Calculated properties

With r²SCAN+U, we obtain for manganous sulfite (R-3, #148) (for T = 600 K) a cubic-to-harmonic force ratio in percent at classical thermal displacements of 20, a 100 × τ_4ph⁻¹/τ_total⁻¹ for heat-carrying modes of 14 and a tunnelling contribution as a percentage of thermal conductivity of 42.

Calculations on WCdSr2O6 (P21/c, #14) (for T = 300 K) with r2SCAN meta-GGA yield a cubic-to-harmonic force ratio in percent at classical thermal displacements of 16, a 100 × τ_4ph⁻¹/τ_total⁻¹ for heat-carrying modes of 10 and a tunnelling contribution as a percentage of thermal conductivity of 18.

With r2SCAN meta-GGA, we obtain for Sr3BCNCl2 (Pnma) (at 300 K) a cubic-to-harmonic force ratio in percent at classical thermal displacements of 18, a 100 × τ_4ph⁻¹/τ_total⁻¹ for heat-carrying modes of 18 and a tunnelling contribution as a percentage of thermal conductivity of 17.

Calculations on MgZnSe2 (Pna21) (at 300 K) with r²SCAN+rVV10 yield a cubic-to-harmonic force ratio in percent at classical thermal displacements of 22, a 100 × τ_4ph⁻¹/τ_total⁻¹ for heat-carrying modes of 15 and a tunnelling contribution as a percentage of thermal conductivity of 1.